Computed values

substitutionally Ta-doped MgZnO2 (Pmc21, 6.25% of Zn sites, 1.3×10²¹ cm⁻³) (ordered-alloy crystal, periodically repeated neutral dopant, fixed undoped r2SCAN cell, mirror-only (m) site, no spin–orbit coupling) was studied in TASK on r²SCAN geometries (remark: the same calculation in HSE06 missed its lab check; another form is close in energy, and other methods may prefer it; dopant states pin the Fermi level, so the carrier count is an estimate), where its computed doping-induced change in the separation of the host-like conduction and valence band edges equals 0.519 eV.
Within LAK on r²SCAN geometries, cubic SrTiO3 (Pm-3m) with Zr at 6.25% of the Ti positions and a dopant density of 1.0 × 10²¹ /cm³ (periodic dopants in the neutral charge state, lattice vectors of the r2SCAN-relaxed undoped host, spin-orbit effects omitted) (remark: the same calculation in HSE06 missed its lab check; forms that distort the whole host were lower) is found to have a computed doping-induced change in the separation of the host-like conduction and valence band edges of 0.067 eV.
cubic BN (F-43m) with C on 6.25% of the N sites (5.3×10²¹ cm⁻³) (periodic array of neutral dopants, at the undoped r2SCAN lattice, no spin-orbit coupling) was studied in r²SCAN (remark: the same calculation in HSE06 missed its lab check), where its computed doping-induced change in the separation of the host-like conduction and valence band edges equals -0.334 eV.
Within LAK on r²SCAN geometries, Pb-doped SnO2 (P42/mnm, 2.08% of Sn sites substituted, 5.7×10²⁰ cm⁻³) (periodic dopants in the neutral charge state, lattice vectors of the r2SCAN-relaxed undoped host, spin-orbit effects omitted) (remark: the same calculation in HSE06 missed its lab check) is found to have a computed doping-induced change in the separation of the host-like conduction and valence band edges of -0.075 eV.
Within TASK on r²SCAN geometries, InAlP2 (P-4m2) with Be on 3.12% of the In sites (3.4×10²⁰ cm⁻³) (ordered alloy, periodic array of neutral dopants, at the undoped r2SCAN lattice, no spin-orbit coupling) (remark: the same calculation in HSE06 missed its lab check; the band edge that is followed isn't the host's outermost in this method) is found to have a computed doping-induced change in the separation of the host-like conduction and valence band edges of 0.001 eV.
Li-doped ZnSe (F-43m, 6.9×10²⁰ cm⁻³, 3.12% of Zn sites substituted) (periodic dopants in the neutral charge state, lattice vectors of the r2SCAN-relaxed undoped host, spin-orbit effects omitted) was studied in TASK on r²SCAN geometries (remark: the same calculation in HSE06 missed its lab check), where its computed doping-induced change in the separation of the host-like conduction and valence band edges equals 0.057 eV.
2H-MoTe2:F (P63/mmc, [F] = 2.6×10²⁰ cm⁻³, 1% of Te sites) (bulk layered, fixed cell of the undoped crystal (r2SCAN+rVV10), periodic neutral dopants, mirror-only m site, SOC excluded) was studied in LAK on r²SCAN+rVV10 geometries (remark: not checked against measurements; another form is close in energy, and other methods may prefer it; other states lie between the host-like edges), where its computed doping-induced change in the separation of the host-like conduction and valence band edges equals 0.005 eV.
Within TASK on r²SCAN geometries, MgZnO2 (Pmc2₁) with Ge replacing 3.12% of the Zn atoms, a dopant density of 6.6×10²⁰ cm⁻³ (ordered-alloy crystal, periodically repeated neutral dopant, fixed undoped r2SCAN cell, mirror-only (m) site, no spin–orbit coupling) (remark: not checked against measurements; another form is close in energy, and other methods may prefer it; other states lie between the host-like edges) is found to have a computed doping-induced change in the separation of the host-like conduction and valence band edges of 0.163 eV.
Within HSE06 on r²SCAN geometries, hexagonal AlN (P63mc) with Se substituting for 2.78% of the N atoms (1.3×10²¹ cm⁻³) (neutral dopant superlattice, lattice fixed at the undoped r2SCAN value, Cs site, without SOC) (remark: not checked against measurements; other states lie between the host-like edges) is found to have a computed doping-induced change in the separation of the host-like conduction and valence band edges of -0.055 eV and a computed gap between occupied and unoccupied bands of the doped supercell at the sampled k-points of 1.335 eV.
silicon-doped α-Ga2O3, R-3c, with Si substituting for 1.56% of the Ga atoms (6.5×10²⁰ /cm³) (periodic dopants in the neutral charge state, lattice vectors of the r2SCAN-relaxed undoped host, spin-orbit effects omitted) was studied in r²SCAN (remark: the same calculation in HSE06 missed its lab check), where its computed doping-induced change in the separation of the host-like conduction and valence band edges equals -0.030 eV.
2H-MoSe2:Ti (P63/mmc, [Ti] = 6.7×10²⁰ cm⁻³, 4.17% of Mo sites) (ordered uncharged dopants in a bulk layered crystal, r2SCAN+rVV10-optimized lattice of the undoped material, spin-orbit effects ignored) was studied in LAK on r²SCAN+rVV10 geometries (remark: the same calculation in HSE06 missed its lab check), where its computed doping-induced change in the separation of the host-like conduction and valence band edges equals -0.086 eV.
Within LAK on r²SCAN+rVV10 geometries, 2H-WSe2 (P63/mmc) with Zr on 4.17% of the W sites (6.7×10²⁰ cm⁻³) (bulk layered crystal, periodic array of neutral dopants, at the undoped r2SCAN+rVV10 lattice, no spin-orbit coupling) (remark: the same calculation in HSE06 missed its lab check) is found to have a computed doping-induced change in the separation of the host-like conduction and valence band edges of -0.094 eV.
Within LAK on r²SCAN geometries, GaAlAs2 (P-4m2) at a substitutional Cd doping level of 1.4×10²¹/cm³ (12.5% of Al positions) (long-range-ordered alloy, regularly spaced neutral dopants, constrained to the pristine r2SCAN cell, no SO coupling) (remark: the same calculation in HSE06 missed its lab check) is found to have a computed doping-induced change in the separation of the host-like conduction and valence band edges of -0.147 eV.
β-Ga2O3 (C2/m) with As on 1.67% of the Ga sites (6.3×10²⁰ cm⁻³) (periodic array of neutral dopants, site beside 6 O, at the undoped r2SCAN lattice, site symmetry m, no spin-orbit coupling) was studied in TASK on r²SCAN geometries (remark: not checked against measurements; another form is close in energy, and other methods may prefer it; other states lie between the host-like edges), where its computed doping-induced change in the separation of the host-like conduction and valence band edges equals 0.149 eV.
rutile GeO2 (P42/mnm) doped with Zr on 4.17% of the Ge sites (1.5×10²¹ cm⁻³) (periodic dopants in the neutral charge state, lattice vectors of the r2SCAN-relaxed undoped host, spin-orbit effects omitted) was studied in HSE06 on r²SCAN geometries (remark: this method missed its lab check), where its computed doping-induced change in the separation of the host-like conduction and valence band edges equals 0.235 eV.
Within TASK on r²SCAN+rVV10 geometries, P3̅m1 HfS2 with Cl at 3.1×10²⁰ cm⁻³ on 1.04% of S sites (ordered uncharged dopants in a bulk layered crystal, r2SCAN+rVV10-optimized lattice of the undoped material, spin-orbit effects ignored) (remark: the same calculation in HSE06 missed its lab check) is found to have a computed doping-induced change in the separation of the host-like conduction and valence band edges of -0.007 eV.
InAs (F-43m) with Y on 1.56% of the In sites (2.8×10²⁰ cm⁻³) (periodic array of neutral dopants, at the undoped r2SCAN+rVV10 lattice, no spin-orbit coupling) was studied in TASK on r²SCAN geometries (remark: the same calculation in HSE06 missed its lab check), where its computed doping-induced change in the separation of the host-like conduction and valence band edges equals 0.077 eV.
Within TASK on r²SCAN geometries, MgZnO2 (Pmc2₁) with H replacing 1.56% of the O atoms, a dopant density of 6.6×10²⁰ cm⁻³ (ordered alloy, periodic array of neutral dopants, site beside 2 Mg and 2 Zn, at the undoped r2SCAN lattice, site symmetry m, no spin-orbit coupling) (remark: the same calculation in HSE06 missed its lab check; another form is close in energy, and other methods may prefer it) is found to have a computed doping-induced change in the separation of the host-like conduction and valence band edges of 0.048 eV.
heavily doped InGaZnO4 (R3m) in which 1.4×10²¹ manganese atoms per cm³ replace 11.1% of the indium atoms (periodically doped crystal, Ga and Zn segregated by layer, neutral dopants, cell held at the pristine r2SCAN size and shape, no spin-orbit interaction) was studied in LAK on r²SCAN geometries (remark: not checked against measurements; other states lie between the host-like edges), where its computed doping-induced change in the separation of the host-like conduction and valence band edges equals 0.083 eV.
Within HSE06 on r²SCAN geometries, cubic BN (F-43m) with Ge at 1.56% of the B positions and a dopant density of 1.3 × 10²¹ /cm³ (periodic dopants in the neutral charge state, lattice vectors of the r2SCAN-relaxed undoped host, spin-orbit effects omitted) (remark: this method missed its lab check) is found to have a computed doping-induced change in the separation of the host-like conduction and valence band edges of -0.148 eV.
SiGe (F-43m) with Tl on 1.56% of the Si sites (3.7×10²⁰ cm⁻³) (ordered alloy, periodic array of neutral dopants, at the undoped r2SCAN lattice, no spin-orbit coupling) was studied in r²SCAN (remark: the same calculation in HSE06 missed its lab check), where its computed doping-induced change in the separation of the host-like conduction and valence band edges equals -0.122 eV.
Within TASK on r²SCAN geometries, manganese-doped SnO2 (space group P42/mnm) with 4.17% of the tin substituted (1.1×10²¹ dopant atoms/cm³) (periodic dopants in the neutral charge state, lattice vectors of the r2SCAN-relaxed undoped host, spin-orbit effects omitted) (remark: not checked against measurements; other states lie between the host-like edges) is found to have a computed doping-induced change in the separation of the host-like conduction and valence band edges of 0.036 eV.
Within TASK on r²SCAN geometries, P-doped CdTe (F-43m, 9.0×10²⁰ cm⁻³, 6.25% of Te sites substituted) (periodic impurity array (q = 0), undoped r2SCAN+rVV10 latt. params., w/o SOC) (remark: the same calculation in HSE06 missed its lab check) is found to have a computed doping-induced change in the separation of the host-like conduction and valence band edges of -0.045 eV.
Within TASK on r²SCAN geometries, wurtzite CdSe (P63mc) with Br on 6.25% of the Se sites (1.1×10²¹ cm⁻³) (periodic array of neutral dopants, at the undoped r2SCAN+rVV10 lattice, no spin-orbit coupling) (remark: the same calculation in HSE06 missed its lab check) is found to have a computed doping-induced change in the separation of the host-like conduction and valence band edges of -0.106 eV.